With r2SCAN, we obtain for V_O defect in the interface region of a-La$_{2}$O$_{3}$ on a-SiO$_{2}$ (0.3 Å into the amorphous SiO2 from interface 1) (remark: one site in one model; shallow levels aren't counted) a q(E$_{F}$ = E$_{VBM}$), a-La$_{2}$O$_{3}$ of 2 e and a stable charge q with the Fermi energy at the amorphous La$_{2}$O$_{3}$ conduction-band edge of 0.00 e.
Calculations on an O atom (bonded to 2 Ga; to 2 Ga and 1 Zn without the defect; 1.55 Å from the defect) at interstitial H (charge -1; as a hydroxyl; nearest metals Ga at 2.3 Å, Ga at 2.4 Å, Ga at 2.4 Å, Zn at 2.7 Å and Ga at 3.1 Å) in amorphous Ga-Zn oxide (Ga:Zn = 5:1) with r2SCAN (remark: not checked against measurements; a learned potential made the glass; metals trap two of the electrons; includes a lasting rearrangement of the glass; without the cell's charged background, about 0.2 eV higher per unit of positive charge; with the core hole its sign may differ) yield an initial-state contribution to the O 1s binding energy shift from the average over O atoms in the defect-free film of -0.55 eV and an O 1s binding energy shift in the initial-state approximation, relative to the same atom without the defect of -0.25 eV.
Calculations on Au on Pb's site in PbZrO3 in Pbam (on the 4h site with 8 O neighbours at a mean 2.73 Å, in the growth that favours it most, with chemical potentials relative to the elements of 0 eV for Au and -1.39 eV for Pb) with r²SCAN with HSE06 band edges (remark: not checked against measurements) yield a formation energy (E$_{F}$ = E$_{g}$/2) of 1.63 eV.
Calculations on Sn at the C position in hexagonal molybdenum monocarbide in P-6m2, no. 187 (rich limits set by the pure elements or spontaneous vacancies, ignoring other compounds) with r2SCAN (remark: not checked against measurements) yield a heat of solution of bulk tin at the Mo-rich limit of 7.95 eV and a heat of solution of bulk tin at the C-rich limit of 8.38 eV.
Calculations on an O atom (bonded to 3 In and 1 Zn; 2.89 Å from the defect) at an O vacancy (charge 0; the missing O was bonded to 3 In and 1 Ga; nearest metals In at 1.5 Å, Ga at 1.8 Å, In at 2.3 Å, In at 2.4 Å and Zn at 3.0 Å) in amorphous In-Ga-Zn-O (In:Ga:Zn = 3:1:2) with LAK on r²SCAN geometries (remark: such values missed their lab check; a learned potential made the glass; it may ionize in a larger cell) yield a ¹⁷O NMR quadrupolar coupling parameter C_Q of -3.17 MHz.
With r²SCAN+rVV10 on rescaled PBEsol geometries, we obtain for the A step (close-packed, with a square microfacet) on the Ti-ended (111) surface of TiN in Fm-3m (unreconstructed, one layer high, from the vicinal (112) surface with terraces 6.9 Å wide, second lowest-energy edge termination in PBEsol at midway chemical potentials, whose least coordinated atom is Ti with 3 neighbours, with 0.33 more N atoms per period than the crystal and its terraces would have) (remark: this method missed its lab check; run without spin, though a magnetic state lies lower; the unreconstructed terrace may be unstable against steps) a step energy per repeat unit at the midpoint of the pure-element chemical potential limits of -443 meV, a step energy per unit length at chemical potentials midway between the pure-element limits of -148.1 meV/Å, an E$_{step}$ per period (Ti-rich, μ_Ti = μ of pure Ti) of 238 meV and an E$_{step}$ per period (N-rich, μ_N = μ of pure N) of -1125 meV.
Calculations on gaseous HNSi (name: iminosilylene) with binary-encounter-Bethe (BEB) theory on G0W0 levels//ωB97X-D3(BJ) (remark: not checked against measurements) yield an ionization rate constant K$_{iz}$ for Maxwellian electrons at T$_{e}$ = 2 eV of 2.1e-16 m³/s, an ionization rate constant K$_{iz}$ for Maxwellian electrons at T$_{e}$ = 3 eV of 1.7e-15 m³/s, an ionization rate constant K$_{iz}$ for Maxwellian electrons at T$_{e}$ = 5 eV of 1e-14 m³/s and an ionization rate constant K$_{iz}$ for Maxwellian electrons at T$_{e}$ = 10 eV of 4.8e-14 m³/s.
With LAK on r²SCAN geometries, we obtain for an O atom (bonded to 4 In; 3.79 Å from the defect) at interstitial H (charge +1; as a hydroxyl; nearest metals In at 2.6 Å, In at 2.6 Å, In at 2.6 Å, In at 2.7 Å and Zn at 2.8 Å) in a-In-Zn-O (cation ratio In:Zn = 2:1) (remark: such values missed their lab check; a learned potential made the glass; includes a lasting rearrangement of the glass) a ¹⁷O NMR quadrupolar coupling parameter C_Q of -2.96 MHz.